r2SCAN predicts that SrCu2Se2 (P-3m1) has an E$_{f}$ of -1.0 eV/atom. PBEsol gives NaRhTe2 (R-3m) an E$_{f}$ of -0.5 eV/atom. HSE06 gives Zr$_{2}$Zn$_{3}$Ge (Pmm2, no. 25) an E$_{f}$ of -0.4 eV/atom. PET-OMat-S (machine-learned potential) predicts that Ta$_{2}$Nb$_{2}$W$_{4}$BC$_{3}$ (Cm, no. 8) has an E$_{f}$ of -0.3 eV/atom. vdW-DF2 gives WPt (Pmma) an E$_{f}$ of -0.2 eV/atom. r2SCAN+rVV10 predicts that Al$_{4}$CS$_{2}$O$_{2}$ (Cmc2$_{1}$, no. 36) has an E$_{f}$ of -1.6 eV/atom. r2SCAN predicts that CdHg$_{2}$SSe$_{2}$ (Cmc2$_{1}$, no. 36) has an E$_{f}$ of -0.4 eV/atom. AM05 predicts that ZrTi$_{2}$InB (P4/mmm, no. 123) has an E$_{f}$ of -0.4 eV/atom.